First-principles data

pristine RuAl(110), surface Ru atom (bonded to H, 6 Al and 4 Ru; level with the adsorbate-free surface's top heavy atom) beside intact adsorbed AlEt3, coverage 1.00 per nm² / r2SCAN ΔSCF on r2SCAN+rVV10 geometries (remark: its lab check passed, but had no case like this) / Ru 3d5/2 relative binding energy (substrate line set to zero) -0.02 eV / Ru 3d5/2 XPS shift due to initial-state effects, measured from the substrate's own peak 0.08 eV / final-state relaxation term in BE(Ru 3d5/2) − BE(substrate Ru 3d5/2) -0.10 eV